Calculated properties

Task: estimate the r2SCAN result for orthorhombic Sr2NdZn6 [Imma].
Answer: density 5.60 g/cm3 and total density of states (TDOS) at E_F 0.782 per eV per atom

Task: estimate the PBE result for LaCrMnGe2 [P42/mmc].
Answer: highest magnetic moment on any atom 3.13 μ_B, μ_0M_s 0.00 T, abs((N_↑ − N_↓)/(N_↑ + N_↓)) at E_F 0.0 % and ferromagnetic stabilization energy relative to the lowest competing magnetic order -169 meV per magnetic atom

Task: estimate the r2SCAN+rVV10 result for RbOsO2F2 [P4/mmm].
Answer: volume per atom 15 A^3/atom

Q: What does r2SCAN+rVV10 give for triclinic KSi3AsS5 [P1]?
A: The heat of formation is -0.8 eV atom⁻¹.

Task: estimate the HSE06 result for tetragonal LiAlSiO4 [I-4].
Answer: computed bandgap energy 7.3 eV

Q: What does r2SCAN give for tetragonal AlRuO4 [I4_1md]?
A: The maximum altermagnetic spin splitting is 0.78 eV, the average altermagnetic spin splitting is 0.180 eV and the energy of the lowest non-altermagnetic order relative to the lowest altermagnetic order is 13.8 meV per magnetic atom.

Task: estimate the r2SCAN+rVV10 result for tetragonal Tl5In3Se8 [P-42m].
Answer: heat of formation -0.6 eV atom⁻¹

Task: estimate the r2SCAN+rVV10 result for BaAuTeF [Cmme].
Answer: density 7.73 g/cm3 and E_hull (compound itself excluded from the hull) 14 meV atom⁻¹

Task: estimate the r2SCAN+rVV10 result for Ca3Fe2Ir2O12 [P1].
Answer: computed bandgap energy 0.4 eV

Task: estimate the G0W0 with the Bethe-Salpeter equation (from r2SCAN) result for matlockite-type BaHCl.
Answer: computed E_g^opt (G0W0+BSE) 5.24 eV, lowest G₀W₀-BSE excitation energy at Q = 0 5.24 eV and computed exciton binding energy included in the optical gap 0.51 eV

Task: estimate the r2SCAN result for trigonal NaAl3V2O9 [P-3] (remark: the magnetic order is undecided).
Answer: highest magnetic moment on any atom 1.44 μ_B and μ_0M_s 0.16 T

Task: estimate the r2SCAN+rVV10 result for tetragonal AgBa2InO4 [P4/mmm].
Answer: magnetic moment per atom 0.0 μ_B/atom

Task: estimate the HSE06 result for rhombohedral LiBeAs [R3m].
Answer: computed direct band gap 2.66 eV

Q: What does r2SCAN+U+rVV10 give for orthorhombic Co(OH)2F [P2_12_12_1]?
A: The heat of formation is -1.3 eV atom⁻¹.

Q: What does r2SCAN+U give for monoclinic Ca3Co3Fe2O12 [Pm]?
A: The volume per atom is 10 A^3/atom.

Task: estimate the r2SCAN+rVV10 result for TcOCl2 [Immm].
Answer: volume per atom 18 A^3/atom